DFT results

Calculations on orthorhombic CuMoN₄Zr₂ [No. 36] with r2SCAN meta-GGA yield a volume of 11.1 Å³ per atom.
With r2SCAN meta-GGA, we obtain for monoclinic Sb₄Sr₃Y₂ [No. 15] a net moment of 0.00 μB per atom.
With r2SCAN meta-GGA, we obtain for tetragonal Mn₄Sc₄Si₇ [No. 139] a net moment of 0.00 μB per atom.
Calculations on tetragonal AuGa₃PtZn(102) [No. 129] with r2SCAN meta-GGA yield a surface energy of 0.82 J/m².
Calculations on GeNbO [P-421m] with r2SCAN meta-GGA yield a volume of 14.3 Å³ per atom.
With r2SCAN meta-GGA, we obtain for monoclinic AlN₅Ni₂Zr₂ [No. 8] a calculated band gap of 0.07 eV.
Calculations on tetragonal GaKTe₂ [No. 140] with a fit to the RPA's screening (on r2SCAN's bands) yield an inverse range of the screening of 1.14 Å⁻¹.
With r2SCAN meta-GGA, we obtain for cubic CoNi₂Zn [No. 225] a density of 8.86 g/cm³, an energy above competing phases of 88 meV/atom, a cohesive energy of 3.93 eV/atom and a states at Fermi level of 0.68 per eV per atom.
Calculations on monoclinic HfO₅Ti₂ [No. 14] with r2SCAN+U yield an energy of formation of -3.40 eV per atom.
With r2SCAN meta-GGA, we obtain for rhombohedral GaPtSi [No. 166] a density of 9.78 g/cm³, a cohesive energy of 4.97 eV/atom and a states at Fermi level of 0.34 per eV per atom.
With r2SCAN meta-GGA, we obtain for half-Heusler CuMgSb an energy of formation of -0.34 eV per atom.
Calculations on tetragonal AlPSc [No. 129] with r2SCAN+rVV10 yield a net moment of 0.00 μB per atom.